{"compound": "In4Al4PNAs6", "space_group": "I-42m, no. 121", "method": "PBEsol", "energy of mixing from In2Al2PAs3 and In2Al2NAs3 in the P-4m2 structure [meV/atom]": -7.019}